First-principles data

r²SCAN gives K2LiPt2O6 (C2/m) a volume of 14 Å³ per atom.